DFT results

andalusite (Al2SiO5), Cd substituting for Al (Cd_{Al}) (5-fold site), 1 out of 8
functional: hybrid DFT (HSE06)
remark: doubtful: two programs disagree under PBEsol
ΔE_sub: 8.59 eV

Ag4Al5 (C2/m), Pd substituting for Ag (next to 5 Ag and 7 Al), 1 in 12
functional: DFT (PBEsol)
remark: doubtful
ΔE_sub: -1.61 eV

Sr4YSe5 (I4/m, No. 87), S substituting for Se (S_{Se}) (next to 4 Sr and 2 Y), 1 out of 15
functional: MS-PBEl
remark: doubtful: it includes the strain energy of another functional's geometry
ΔE_sub: -0.13 eV

Zr5Al2Sn (Fmmm, No. 69), Sc substituting for Zr (Sc_{Zr}) (14-fold site), 1 out of 20
functional: DFT (PBEsol)
ΔE_sub: 0.10 eV

RaPdO2 (Cmcm, No. 63), P substituting for O (P_{O}), 1 out of 16
functional: hybrid DFT (HSE06)
ΔE_sub: 3.06 eV

HfV3Al2C2 (P3m1, No. 156), Mo substituting for vanadium (Mo_{V}) (site 3 of 3), 1 out of 12
functional: PET-MAD-S 1.6 (machine-learned potential)
ΔE_sub: 0.66 eV

Mg2BiVO6 (Cmcm, No. 63), Cl substituting for O (Cl_{O}) (4-fold site), 1 out of 24
functional: DFT (r2SCAN)
ΔE_sub: 3.54 eV

Ag2GeS3 (Cmc2_1, No. 36), Bi substituting for Ge (Bi_{Ge}), 1 out of 6
functional: SevenNet-l3i5 (machine-learned potential)
ΔE_sub: 0.76 eV

MnNiN2 (I-42d, No. 122), Zn substituting for Ni (Zn_{Ni}), 1 out of 8
functional: r2SCAN+rVV10
ΔE_sub: 0.06 eV

Mn2CoO6, Fe substituting for Mn in a sheet, 1 in 8
functional: DFT (PBEsol)
ΔE_sub: 1.44 eV

Hf3S5Te (P3m1, No. 156), Bi substituting for Te (Bi_{Te}), 1 out of 4
functional: HSE06+D3(BJ)
ΔE_sub: 1.46 eV

Sc2InN3 (P4/mmm, No. 123), S substituting for N (S_{N}) (next to 1 In and 5 Sc), 1 out of 24
functional: PET-MAD-S 1.6 (machine-learned potential)
ΔE_sub: 0.82 eV

K2H6PbO6 (R-3, No. 148), S substituting for O (S_{O}), 1 out of 24
functional: MACE-MPA-0+D3(BJ) (machine-learned potential)
ΔE_sub: 2.55 eV

Ag4CuIn (P4/mmm, No. 123), Mg substituting for Ag (Mg_{Ag}) (13-fold site), 1 out of 16
functional: r2SCAN+SOC
remark: doubtful: it includes the strain energy of another functional's geometry
ΔE_sub: -0.42 eV

Ruddlesden–Popper Sr3Ti2O7 (I4/mmm, No. 139), Au substituting for Ti (Au_{Ti}), 1 out of 8
functional: DFT (r2SCAN)
remark: doubtful
ΔE_sub: 11.43 eV

CuInCr4S8 (F-43m), As substituting for S (next to 3 Cr and 1 In), 1 in 16
functional: DFT-LDA
remark: doubtful: it includes the strain energy of another functional's geometry
ΔE_sub: 1.95 eV

rhombohedral Sb (R-3m), Au substituting for Sb, 1 in 32
functional: DFT (PBEsol)
ΔE_sub: 0.44 eV

ordered ScAs0.5Sb0.5 (P6_3/mmc, No. 194), Bi substituting for Sb (Bi_{Sb}), 1 out of 8
functional: DFT (PBEsol)
ΔE_sub: 0.50 eV

Sn3O4 (P2_1/c, No. 14), Se substituting for Sn (Se_{Sn}) (6-fold site), 1 out of 12
functional: BEEF-vdW
ΔE_sub: 4.47 eV

chalcopyrite CdSnP2 (I-42d, No. 122), Ag substituting for Sn (Ag_{Sn}), 1 out of 8
functional: MACE-MPA-0 (machine-learned potential)
ΔE_sub: 1.41 eV

Ga3Al3P4As2 (P-4m2), In substituting for Ga (next to 4 As), 1 in 12
functional: hybrid DFT (HSE06)
remark: doubtful: it includes the strain energy of another functional's geometry
ΔE_sub: 0.47 eV

NaAuPbTe2 (P-1, No. 2), Ag substituting for Pb (Ag_{Pb}), 1 out of 6
functional: hybrid DFT (HSE06)
remark: doubtful: it includes the strain energy of another functional's geometry
ΔE_sub: 1.58 eV

delta-Al3Ni2 (P-3m1), Ru substituting for Ni, 1 in 12
functional: hybrid DFT (HSE06)
ΔE_sub: 0.42 eV

epsilon-In2S3, Pt substituting for In (Pt_{In}), 1 out of 12
functional: r2SCAN+rVV10
ΔE_sub: 2.03 eV